Simulation summary

* (001)-oriented anatase TiO2 after surface hydroxylation (4.7 × 10¹⁴ terminal OH groups/cm²), adsorbed product of the step O-H* + TiCl4 → O-TiCl3* + HCl, adsorption density 0.78 nm⁻²: r2SCAN on r2SCAN+rVV10 geometries (remark: the real surface's full reconstruction is left out; the product may have lower forms) vacuum-level shift upon adsorption (vs. the adsorbate-free surface) 0.45 eV
* bare Si0.5Ge0.5(100), with buckled dimers (p(2×2)), intact adsorbed acetylacetone (enol), coverage 0.82 per nm²: r2SCAN on r2SCAN+rVV10 geometries (remark: one random arrangement of the alloy) vacuum-level shift upon adsorption (vs. the adsorbate-free surface) -0.41 eV
* (0001)-oriented wurtzite-phase ZnO, surface-hydroxylated to 5.6 bridging OH groups/nm², adsorbed product of the step O-H* + Sn(OMe)4 → O-Sn(OMe)3* + MeOH, adsorption density 0.92 nm⁻²: r2SCAN on r2SCAN+rVV10 geometries (remark: the slab has an unscreened polarization field; the product may have lower forms) vacuum-level shift upon adsorption (vs. the adsorbate-free surface) 1.05 eV
* F-covered Si(100)-p(2×1) with all dimers doubly occupied (one F per dimer Si), reacted Si(OEt)4 (split into C6H15FO3Si (with F from the slab, with no bond to the surface) and C2H5O (on Si)), adsorption density 0.85 nm⁻²: r2SCAN on r2SCAN+rVV10 geometries (remark: other products may be lower) vacuum-level shift upon adsorption (vs. the adsorbate-free surface) -0.76 eV
* bare (010) β-Ga2O3, adsorbed product of the step NH3 → NH2* + H* (NH3 dissociates at a bond to H), adsorption density 0.73 nm⁻²: r2SCAN on r2SCAN+rVV10 geometries (remark: the surface is metastable, as it has a lower form; the product may have lower forms) vacuum-level shift upon adsorption (vs. the adsorbate-free surface) -0.81 eV
* hydroxylated monoclinic HfO2(-111), with 2.3 terminal OH and 2.3 bridging OH per nm², intact adsorbed HfCp2Cl2, coverage 0.76 per nm²: r2SCAN on r2SCAN+rVV10 geometries vacuum-level shift upon adsorption (vs. the adsorbate-free surface) -0.41 eV
* clean GaN(10-10) surface, intact adsorbed Pt(MeCp)Me3, adsorption density 1.01 nm⁻²: r2SCAN on r2SCAN+rVV10 geometries (remark: partly dissociated, with a bond stretched by over 18%; at best metastable, as a reacted form is lower) vacuum-level shift upon adsorption (vs. the adsorbate-free surface) -0.67 eV
* (101) face of alpha-cristobalite SiO2 carrying 4.9 hydroxyls per square nanometre as single silanols, adsorbed product of the step O-Ru(EtCp)* + O3 → O-Ru(EtCpO3)* (earlier: Ru(EtCp)(dmpd) binds at O-H and loses dmpd as Hdmpd; dmpd = 2,4-dimethylpentadienyl), adsorption density 0.61 nm⁻²: r2SCAN on r2SCAN+rVV10 geometries (remark: the product may have lower forms) vacuum-level shift upon adsorption (vs. the adsorbate-free surface) -0.18 eV